a hydrogen-like model (on r²SCAN's band mass) gives a zinc dopant on an aluminum site in ordered Ga0.875Al0.125P (F-43m, no. 216) (remark: a hydrogen-like estimate) an EA − EV of 0.07 eV and a deepest defect level measured from the nearest band edge of 0.07 eV. r²SCAN+rVV10 predicts that SrAgTeF (P4/nmm, no. 129) has a formation energy from the elements of -2.2 eV per atom. r²SCAN predicts that ZrCu (Cm) has an equilibrium crystal shape (ECS) elongation of 1.05, an equilibrium crystal shape (ECS) flatness of 1.03, a largest {hkl} Wulff area fraction of 20 %, a Wulff-averaged surface energy of 1.773 J m⁻², a formation energy E_f of 5 nm NPs of 0.099 eV per atom and an ECS sphericity of 0.95. r²SCAN+rVV10 gives ordered Bi2Te0.5S2.5 (Cm, no. 8) a shear modulus of 19 GPa and a modulus of elasticity in tension of 48 GPa. r²SCAN gives Sr4MoO6 (R-3c, no. 167) a bulk modulus K of 103 GPa. r²SCAN predicts that Sr3Ag2In9 (Immm, no. 71) has an average energy of a set of vacancies of 0.78 eV. r²SCAN predicts that GdCoAl5 (P4/mmm) has a lowest energy change on exchanging the positions of two dissimilar atoms of 2.92 eV. r²SCAN gives LaNi2In (Pmma, no. 51) a formation energy from the elements of -0.4 eV per atom. r²SCAN predicts that Hf7OsO16 (Fm-3m, no. 225) has a shear modulus of 134 GPa and a modulus of elasticity in tension of 346 GPa. r²SCAN gives KPO3 (potassium metaphosphate) (Pnma, no. 62) a net magnetization of 0.0 μ_B/atom. r²SCAN gives NbW15Rh48 (Fmm2, no. 42) a cell volume per atom of 14 Å³ per atom. r²SCAN+rVV10 predicts that a neutral selenium monovacancy in Pb4Bi2Se7 (R-3m, no. 166) (at the Se-rich extreme) has a formation energy of 2.1 eV. r²SCAN gives SmTiGe (P4/nmm, no. 129) a crystallographic density Dx of 6.81 g/cm^3 and a N(EF) of 0.61 per eV per atom. RPBE predicts that Ta5Ge2As (I4/mcm, no. 140) (slab: large) (remark: −2.36 eV on another face) has a RPBE adsorption energy of O of -2.995 eV. r²SCAN+rVV10 gives LaSbS3 (P21/c, no. 14) a net magnetization of 0.0 μ_B/atom. r²SCAN predicts that LiLa4NiO8 (Cmmm) has a crystallographic density Dx of 6.86 g/cm^3, an E_compound − E_competing phases of -40 meV atom⁻¹ and a crystal binding energy relative to isolated atoms of 6.31 eV per atom. r²SCAN predicts that CeIrSi (P213, no. 198) has a formation energy from the elements of -1.0 eV per atom. r²SCAN+rVV10 predicts that HgTeSe2 (C2/m, no. 12) has a crystallographic density Dx of 7.37 g/cm^3, an E_compound − E_competing phases of 10 meV atom⁻¹ and a crystal binding energy relative to isolated atoms of 2.29 eV per atom. HSE06 with spin-orbit coupling where it matters, at 300 K gives CdTi(BO3)2 (R-3, no. 148) an n-type DOS effective mass md* at the HSE06 level of 5.77 m_e. r²SCAN gives HfNi4Au (F-43m, no. 216) a formation energy from the elements of -0.4 eV per atom. r²SCAN gives the (110) surface of antifluorite Rb2O (Fm-3m) a surface formation energy of 0.3 J m⁻². r²SCAN+rVV10 gives WO(SO4)2 (P21/c, no. 14) a shear modulus of 22 GPa and a modulus of elasticity in tension of 57 GPa. When ZnGeN2 (Pna21) is measured, the band gap is 3.2 eV. evGW0 predicts that orthorhombic ZnGeN2 (Pna21) has a calculated E_gap of 3.7 eV. HSE06 predicts that MgInI3 (Cmcm, no. 63) has a calculated minimum vertical gap between the valence and conduction bands of 3.49 eV and a calculated electronic band gap Eg with SOC included of 3.00 eV. r²SCAN predicts that a neutral S vacancy in olivine-type Mg2SiS4 (Pnma) (S-rich) has a formation energy of 3.1 eV. HSE06+D3 gives CuCdGaS3 (C2221, no. 20) a net magnetization of 0.0 μ_B/atom. r²SCAN+rVV10 gives Cu2Cd3Cl8 (C2/m, no. 12) a shear modulus of 13 GPa and a modulus of elasticity in tension of 33 GPa. r²SCAN gives the (0001) surface plane of Zr2Ge (P-62m, no. 189) a surface formation energy of 1.9 J m⁻². r²SCAN predicts that the (101) surface plane of ordered BeSn0.875Ge0.125As2 (I-4, no. 82) (remark: may be polar) has a surface formation energy of 0.9 J m⁻². r²SCAN+rVV10 gives Zn2Si2AsP3 (C2) a net magnetization of 0.0 μ_B/atom. the study of a defect (r²SCAN, against HSE06's band edges) gives a titanium dopant on a germanium site in GaGeO3 (P-31m, no. 162) a mid-gap defect formation energy in the most favourable chemical-potential limit of 1.51 eV. r²SCAN predicts that Nb7Pt (P4/mmm, no. 123) has a net magnetization of 0.0 μ_B/atom.